Calculated properties

At the optB88-vdW//rev-vdW-DF2 level, the reaction Ir(MeCp)(chd)* → Ir(MeCp)* + chd* on Ir(111) precovered with 1.2 (MeCp) per nm² (1.61 nm² cell, chd: 1,3-cyclohexadiene) (remark: the same calculation in rev-vdW-DF2 missed its lab check on clean surfaces' barriers; the path may rise further; any barrier to entering the layer is left out; only an estimate, as no saddle converged) shows an apparent activation barrier, referenced to the gas-phase reactant of -0.04 eV.
At the PBEsol on HSE06 geometries level, the Al_Ge–N_Ge pair in diamond-cubic germanium (at the measured lattice, charge -1, spin 1/2, about Cs symmetry, nucleus: Ge with 4 Ge at 2.45 Å, 6.2 Å from the atom with the most spin, mean of 2 alike) (remark: this charge is never the stable one; the isotropic part lacks core polarization) shows a ⁷³Ge Fermi contact hyperfine interaction of -10.4 MHz and a ⁷³Ge dipolar hyperfine constant T (A∥ = a_iso + 2T) of -0.89 MHz.
According to rev-vdW-DF2, the reaction Cu(hfac)(cod)* → Cu(cyclo[CH2CH2CHCHCH2CHCHCH])(hfac)* + H* on Al-terminated θ-CuAl2(001) precovered with 3.8 CH3 per nm² (1.83 nm² cell, cod: 1,5-cyclooctadiene, hfac: hexafluoroacetylacetonate) (remark: the surface itself rearranges; the search may have missed a lower arrangement of the layer) has a breaking C-H bond distance at the TS of 1.83 angstrom, a TS imaginary mode frequency with a frozen slab (absolute value) of 527 cm^-1, a total net Bader charge of the adsorbed species in the TS geometry of -3.15 e and a ΔZPE‡ (forward) of -0.22 eV.
According to r²SCAN+rVV10//rev-vdW-DF2, the reaction Ru(Me-amd)2(CO)2* + H* → Ru(Me-amd)(CO)2* + HMe-amd* on Ru(0001) (HMe-amd: N,N'-dimethylacetamidine, Me-amd: N,N'-dimethylacetamidinate) (remark: the same calculation in rev-vdW-DF2 missed its lab check; the saddle is only one stage's, and another may be higher; the barrier may be far too high, as the path may not begin at the reactant's lowest pose; DFT didn't follow the whole path) has a transition-state energy relative to the separately adsorbed reactants of 2.10 eV.
At the DFT-HSE06 level, vanadium (V, which isn't a vacancy) on Si's site next to interstitial H in 4H-SiC in P63mc (4H polytype, charge 0, spin 1, on the quasi-cubic site of Si, about Cs symmetry, nucleus: Si with 4 C at 1.85 to 1.93 Å, 2.76 Å from the atom with the most spin) shows a local spin population from Voronoi analysis of 0.015 electrons, a s-projected spin magnetization within the atom's PAW sphere of 0.004 electrons, a N_p↑ − N_p↓ in the atom's PAW sphere of 0.001 electrons and a d-orbital spin population in the atom's PAW sphere of 0.005 electrons.
According to harmonic transition-state theory on RPBE//rev-vdW-DF2, the reaction Ni(CH2CHCH2)(Cp)* → Ni(cyclo[CCHCHCHCH])(CH2CHCH2)* + H* on Ni-terminated δ-Ni2Si(100) (axes b < a < c) precovered with 2.9 N(CH3)2 per nm² (1.05 nm² cell) (remark: the layer rearranges into a higher form than its reference, and a lower one may exist; an adsorbate's ring lies on the surface, and has nearly left its metal; may be too fast, as any rise to the separated fragments isn't counted; the reactant is unbound in this method, so this means little) has a log10 of the forward rate constant in s⁻¹ at 200 °C of 11.1, a log10 of the forward rate constant in s⁻¹ at 300 °C of 11.7 and a log10 of the forward rate constant in s⁻¹ at 400 °C of 12.1.
According to PBEsol ΔSCF on r²SCAN+rVV10 geometries, a surface O atom (bonded to H and Hf, and to B of the adsorbate; donating an H bond to O; 1.2 Å below the adsorbate-free surface's top heavy atom) beside intact adsorbed BMe3 on non-crystalline HfO2 carrying 6.7 OH per nm² of surface (coverage = 0.84/nm2) (remark: its lab check passed, but had no case like this; one small patch, and a learned potential made the glass) has an O 1s core ionization energy (relative to the vacuum level of the surface with no adsorbate, calibrated using one experimental peak) of 536.00 eV and an O 1s chemical shift referenced to the substrate's own O 1s line of 1.49 eV.
According to DFT-PBEsol, the band of the Mo-O stretch of O bonded to Mo (one mode per cell) at the reacting site after the step O-H* + O-MoOCl3* → (O)2MoOCl2* + HCl (earlier: MoOCl4 binds at O-H and loses Cl as HCl) on amorphous SiO2 with 4.1 OH per nm² (1.5 nm² cell) (remark: not checked against measurements; one small patch, and a learned potential made the glass; another conformer than in r2SCAN+rVV10; the product may have lower forms; rough, from few k-points) has an IR intensity per cell summed over both in-plane directions of 140 km/mol.
According to RPBE//rev-vdW-DF2, the reaction COH* → OH* + C* on Al/Cu-terminated η2-CuAl(001) (axes b < c < a) (remark: not checked against measurements) has a reaction energy relative to isolated adsorbed species, without coadsorbate interactions of -1.69 eV.
At the DFT-r2SCAN level, the point defect Mo_Ir in orthorhombic iridium monosilicide in Pnma (chemical potentials bounded by the elemental phases or spontaneous vacancy formation, competing compounds not considered) (remark: not checked against measurements) shows a heat of solution of bulk molybdenum at the Ir-rich limit of 1.44 eV and a heat of solution of bulk molybdenum at the Si-rich limit of -0.02 eV.
At the RPBE at r²SCAN's lattice level, the C_O–La_Zr pair in monoclinic zirconia in P2_1/c (charge +3, at a 3-fold site of O, C1 symmetry, local vibrational mode: the 3rd highest of 3) (remark: its lab check passed, but had no case like this; the structure may be metastable in r2SCAN) shows a harmonic wavenumber of 840 cm^-1.
According to HISS, interstitial H near the interface of amorphous Al2O3 on monolayer MoS2 (0.3 Å into the monolayer MoS2 from interface 2, bonded to 1 O at charge +1, bonded to 1 S at charge -1, Fermi level at the VBM of monolayer MoS2, against H2 molecules) (remark: one site in one model; not checked against measurements) has a formation energy for a defect charge of 0 of 1.27 eV and a formation energy for a defect charge of -1 of 3.28 eV.
At the r²SCAN+rVV10 level, a loss peak (mostly the scissor of NH2 bonded to Si) in the infrared difference spectrum (after less before, reacting groups only, field normal to the surface, 20 cm-1 line width) of the step N-HfCl3* + NH3 → N-HfCl2(NH2)* + HCl (earlier: HfCl4 binds at N-H and loses Cl as HCl) on (0001) face of beta-Si3N4 carrying 6.0 NH2 sites and 6.0 NH sites per nm² (simulation cell of 1.5 nm²) (remark: such values missed their lab check in r2SCAN+rVV10; the product may have lower forms) shows a harmonic wavenumber of 1554 cm^-1.
At the DFT-r2SCAN level, the 12 O atoms (those within 4 Å of the defect) at interstitial H (charge -1; as H on metal; nearest metals In at 1.9 Å, In at 2.0 Å, Zn at 2.9 Å, In at 3.1 Å and In at 3.1 Å) in amorphous indium-zinc oxide (2:1 In:Zn) (remark: not checked against measurements; a learned potential made the glass; usually not the lowest form at this charge; without the cell's charged background, about 0.2 eV higher per unit of positive charge) shows a mean initial-state chemical shift in O 1s binding energy with respect to the same sites in the defect-free host of -0.04 eV.
At the DD-r²SCAN level, the point defect Ni_Si in zinc-blende SiGe (ordered phase of the alloy, minimum-energy defect configuration at each q) (remark: the same atoms are lower as another defect; the spin is unsure; not checked against measurements) shows a (+1/0) defect level above the top of the valence band of 0.08 eV, a ∂(ε(+1/0) − E_VBM)/∂P of 2 meV/GPa and a pressure coefficient of the (+1/0) transition level relative to the conduction band, as depth below the CBM of -18 meV/GPa.
According to DFT-r2SCAN, La on Al's site near the interface of amorphous Al2O3 on amorphous InGa3Zn2O8 (0.4 Å into the amorphous InGa3Zn2O8 from interface 1, at a site bonded to 5 O) (remark: one site in one model; the glass itself may hold the carrier; includes a wider rearrangement of the stack; involves a charge at which the stack's own anions bond to each other; not converged with the cell's size) has a (+2/0) charge transition level above the a-InGa3Zn2O8 VBM of 0.72 eV.
According to r²SCAN on HSE06 geometries, the C_Al–Mg_Al pair in α-alumina (charge +2, spin 1, about C1 symmetry, nucleus: Mg with 6 O at 1.94 to 2.25 Å, part of the defect, 1.97 Å from the atom with the most spin) has a local spin population from Voronoi analysis of -0.002 electrons.
At the DD-PBE0 on HSE06 geometries level, the In_Sn–In_Sn pair in rutile tin dioxide (net charge -1, electron spin 1/2, roughly Cs local symmetry) shows a combined contribution of all indium atoms to the net spin magnetisation of -0.01 electrons, a combined contribution of all oxygen atoms to the net spin magnetisation of 1.02 electrons and a combined contribution of all tin atoms to the net spin magnetisation of -0.01 electrons.
At the DFT-HSE06 level, N on O's site near the interface of amorphous SiO2 on amorphous InGaZnO4 (1.3 Å into the amorphous InGaZnO4 from interface 1) (remark: one site in one model; the glass itself may hold the carrier; includes a wider rearrangement of the stack; an unsure charge correction; its depth differs with its charge; this method missed its lab check) shows a (+3/+2) charge transition level above the a-InGaZnO4 VBM of 1.97 eV, a (+3/0) charge transition level above the a-InGaZnO4 VBM of 2.01 eV and a (+2/0) charge transition level above the a-InGaZnO4 VBM of 2.03 eV.
According to DFT-HSE06, a Ga DB (N_3 back-bonds) with added Cl, Si3N4 on polar Al0.25Ga0.75N, near-interface (Al0.25Ga0.75N side of interface 1 with Si3N4 (Al0.25Ga0.75N(0001), metal polarity), distance 0.6 Å) (remark: one site in one model; the passivant also bonds to other atoms) has a spin-only total magnetic moment of the supercell, charge state 0 of 0.00 Bohr magnetons, a d_min of the Cl atom (bond to Ga, q = 0) of 2.189 angstrom and a q_IAO(Cl), charge state 0 of -0.14 e.
According to r²SCAN-D4//ωB97X-D3(BJ), the gas-phase dissociative ionization e⁻ + LaCl2(OtBu) → LaCl(OtBu)⁺ + Cl + 2 e⁻ (remark: not checked against measurements) has a reaction threshold energy from thermochemistry at 0 K of 10.44 eV.
According to DFT-r2SCAN, a Ga atom (with a share of the trapped electrons; neighbours O at 1.84, 1.87 and 1.98 Å; nearest metal Ga at 2.43 Å; 1.54 Å from the defect) at an O vacancy holding one H (charge -1; as H on metal; the missing O was bonded to 3 Ga; nearest metals Ga at 1.5 Å, Ga at 1.5 Å, Ga at 1.8 Å, Ga at 3.3 Å and Ga at 3.5 Å) in amorphous Ga-Zn oxide (Ga:Zn = 5:1) (remark: not checked against measurements; a learned potential made the glass; metals trap two of the electrons; without the cell's charged background, about 0.2 eV higher per unit of positive charge; with the core hole its sign may differ) has an initial-state ΔBE(Ga 1s) vs. the Ga mean in the defect-free film of 0.07 eV and a change in the atom's initial-state Ga 1s binding energy on introducing the defect of -0.18 eV.
According to r²SCAN ΔSCF, an In atom (with a share of the trapped electrons; neighbours O at 2.11, 2.18, 2.22 and 2.47 Å; nearest metal Ga at 2.68 Å; 3.66 Å from the defect) at interstitial H (charge -1; as a hydroxyl; nearest metals Ga at 2.2 Å, Ga at 2.3 Å, Ga at 2.3 Å, Ga at 2.6 Å and Ga at 2.7 Å) in amorphous indium-gallium oxide (1:5 In:Ga) (remark: not checked against measurements; a learned potential made the glass; metals trap two of the electrons, and in HSE06 such forms are almost never as stable as charge +1; includes a lasting rearrangement of the glass; without the cell's charged background, about 0.2 eV higher per unit of positive charge) has a XPS chemical shift ΔE_b of the In 3d level relative to its mean in the defect-free film of -0.37 eV.
At the PBEsol + transition-state theory with r²SCAN vibrations level, the WSi2(110) surface Si vacancy (C11b, Si/W-terminated) (non-reconstructed surface) (remark: the same calculation in r2SCAN missed its lab check on pure metals' adatoms; this ideal face wouldn't be stable in equilibrium; may not be converged with the cell's size) shows a log10 of the surface-layer thickness–diffusivity product for mass transport (δD, cm^3 s^-1), 100 °C, across [-110], at exact stoichiometry of -39.2, a log10 of the surface-layer thickness–diffusivity product for mass transport (δD, cm^3 s^-1), 300 °C, across [-110], at exact stoichiometry of -29.0 and a log10 of the surface-layer thickness–diffusivity product for mass transport (δD, cm^3 s^-1), 400 °C, across [-110], at exact stoichiometry of -26.2.
According to r²SCAN with HSE06 band edges, interstitial Si in rhombohedral BaTiO3 in R3m (with the pure elements as reservoirs) (remark: a lower state may be missing; not checked against measurements) has a defect formation energy at mid-gap of -0.26 eV and a stable charge state q at midgap E_F of 4 e.
At the ωB97M-V/SMD//B3LYP-D4 level, the aqueous cleavage of the Si-Ge bond of SiH2-Ge on an edge of a ten-atom cage cut from silicon and capped with H, as on a (100) face, with Si elsewhere (a cluster model of SiGe) by HF (3 extra explicit H2O, [etchant] = 1 M, associative pathway) (remark: this method missed its lab check; the change with temperature is unreliable; rough, as its top isn't a saddle; ωB97M-V's barriers for Ge and SiGe are far above those from measured etch rates) shows an activation free energy at 80 °C (largest rise from the reactants or any earlier minimum) of 104.4 kJ mol⁻¹ and a log10 of the per-bond transition state theory rate in s⁻¹ at 80 °C in 1 M etchant of -2.6.
According to DFT-r2SCAN, an O atom (bonded to 2 In, 1 Ga and 1 Zn; 3.65 Å from the defect) at interstitial H (charge +1; as a hydroxyl; nearest metals In at 2.5 Å, In at 2.7 Å, In at 2.8 Å, Zn at 2.9 Å and Zn at 3.1 Å) in amorphous In-Ga-Zn oxide (In:Ga:Zn = 2:1:3) (remark: such values missed their lab check; a learned potential made the glass) has a ¹⁷O C_Q of 1.35 MHz and an EFG tensor asymmetry of 0.25.
According to rev-vdW-DF2, the reaction Ti(N(CH3)2)3(Cp)* → Ti(CH3NCH2)(N(CH3)2)2(Cp)* + H* on Si-terminated C54-TiSi2(111) precovered with 17.6 Ti per nm² (A = 1.82 nm²) (remark: the program warned about an electronic state) has a breaking C-H bond distance at the TS of 1.46 angstrom, a TS imaginary mode frequency with a frozen slab (absolute value) of 959 cm^-1 and a ΔZPE‡ (forward) of -0.15 eV.
According to rev-vdW-DF2, Al(Me-amd)Cl adsorbed on Al-terminated NiAl(100) (Me-amd: N,N'-dimethylacetamidinate) has an adsorption-induced work function change at a coverage of one adsorbate per 1.0 nm² of 0.07 eV and an ω_max of the adsorbate (harmonic) of 3006 cm^-1.
According to RPBE//rev-vdW-DF2, the reaction Ni(CH2CHCH2)(Cp)* → Ni(CH2CCH2)(Cp)* + H* on Si-terminated NiSi2(111) precovered with 5.2 H per nm² (A = 1.15 nm²) (remark: the saddle is mainly another motion than the bond's breaking) has an E_a from the adsorbed reactant of 1.35 eV and an apparent activation barrier, referenced to the gas-phase reactant of 1.18 eV.
According to PBEsol ΔSCF on r²SCAN+rVV10 geometries, a C atom (in C9H15Pt; bonded to 3 H and Pt; 5.1 Å above the adsorbate-free surface's top heavy atom) of the adsorbed product of the step Pt(MeCp)Me3 → C9H15Pt* + H* (Pt(MeCp)Me3 dissociates at a C-H bond of the ring's methyl) on Pt(111)-(2×2) with 0.25 ML of O in fcc sites (coverage = 0.94/nm2) (remark: its lab check passed, but had no case like this; the program warned about the relaxation's electronic state; the product may have lower forms; a charge-transfer final state, so the main line may lie higher) has a C 1s core-level binding energy (CLBE, Fermi-level reference, aligned to one measured peak) of 283.88 eV.
At the HSE06//r²SCAN+rVV10 level, the reaction O(surface) + H2S(g) → S(surface) + H2O(g) on initially bare amorphous InGaZnO4, after replacing 12.0 O per nm² by S (1.16 nm² cell) (remark: not checked against measurements; a rebuilt layer, which a real surface needn't reach; one patch of a glass that a learned potential made; the slab may be too thin) shows an avg. reaction energy, initial coverage 7.7 nm⁻², final coverage as stated of -0.49 eV.